[r2SCAN] trigonal Mg6PdRh2 in No. 164: Bader volume averaged over Mg sites = 6.4 Å^3, Bader volume averaged over Rh sites = 41.9 Å^3, Bader volume averaged over Pd sites = 28.0 Å^3
[r2SCAN] hexagonal Mg2NSn in No. 194: average partial charge on magnesium by Bader partitioning = 1.65 e, average partial charge on tin by Bader partitioning = -0.81 e, average partial charge on nitrogen by Bader partitioning = -2.50 e
[r2SCAN] tetragonal AsMg2Rh5Si2 in No. 127: Bader volume averaged over Mg sites = 5.7 Å^3, Bader volume averaged over Rh sites = 19.6 Å^3, Bader volume averaged over Si sites = 10.5 Å^3, Bader volume averaged over As sites = 16.5 Å^3
[r2SCAN] tetragonal MgMnSe2 in No. 123: m_e* (DOS) = 0.39 m0, 300 K effective density of conduction-band states N_C = 6.2e+18 cm^-3, energy distance to the next-lowest conduction band with the same spin orientation = 0.14 eV, m_h* = 0.61 m0, hole density-of-states effective mass = 2.1 m0, N_v at room temperature = 7.7e+19 cm^-3
[r2SCAN+rVV10] hexagonal HfLa3Sb5 in No. 193: 450 nm reflectance = 49 %, 550 nm reflectance = 49 %, 633 nm reflectance = 50 %, 650 nm reflectance = 49 %
[r2SCAN] orthorhombic HNaO in No. 57: effective hole mass parallel to b = 0.94 m0, a-axis hole mass m_h,a = 2.1 m0, c-axis hole mass m_h,c = 16 m0
[HSE06] rhombohedral Ce3K3PaSe8 in No. 166: computed band gap = 1.97 eV
[r2SCAN] rhombohedral Al6CuGa12 in No. 148: absorptive part of the interband relative permittivity at 0.5 eV = 229, absorptive part of the interband relative permittivity at 0.75 eV = 128, absorptive part of the interband relative permittivity at 1 eV = 93, absorptive part of the interband relative permittivity at 1.25 eV = 75, absorptive part of the interband relative permittivity at 1.5 eV = 51, absorptive part of the interband relative permittivity at 2 eV = 29
[r2SCAN] orthorhombic Ga3IrSr4 in No. 25: E_form = -0.47 eV atom⁻¹
[r2SCAN] TaV3C in Pnma: V_zz(Ta) = -5.75 ×10²¹ V/m², asymmetry parameter η of the Ta EFG tensor = 0.76, Ta quadrupolar coupling constant C_Q (absolute value) = 441 MHz, frequency of the uppermost Ta NQR line = 88.6 MHz, V_zz(C) = 0.41 ×10²¹ V/m², asymmetry parameter η of the C EFG tensor = 0.06
[r2SCAN+rVV10] hexagonal Bi5MnNd3 in No. 193: colour parameter L* = 78, CIE 1976 a* coordinate = -1, CIELAB b* = 2, chroma (C*_ab) = 2
[r2SCAN+rVV10] monoclinic Cl6PuRb2Tl in No. 14: minimum plutonium–chlorine bond distance d_min = 2.70 Å, minimum thallium–chlorine bond distance d_min = 3.10 Å, minimum rubidium–chlorine bond distance d_min = 3.23 Å
[r2SCAN] Ba2SrO3 in Immm: K_0 = 80 GPa
[r2SCAN shifted to the HSE06 gap] KNa5H6 in C2/m: long-wavelength refractive index = 1.65, optical dielectric constant = 2.71, n(589 nm) = 1.70, zero-frequency electronic birefringence Δn(0) = 0.004, birefringence Δn at 589 nm = 0.005, V-number = 18
[r2SCAN] rhombohedral IrLa2MgO6 in No. 148: Fermi-level DOS projected onto La 5d orbitals (per eV per La atom) = 0.029, Fermi-level DOS projected onto La 4f orbitals (per eV per La atom) = 0.013, Fermi-level DOS projected onto Ir 5d orbitals (per eV per Ir atom) = 0.97, Fermi-level DOS projected onto O 2p orbitals (per eV per O atom) = 0.098
[r2SCAN + spin-orbit coupling] Ba2TiO4 in P21/c: magnitude of the valence-band spin splitting = 0.00 meV, spin-splitting parameter α of the valence band = 0.00 eV Å, CB spin splitting = 0.00 meV, conduction band spin splitting parameter α_c = 0.00 eV Å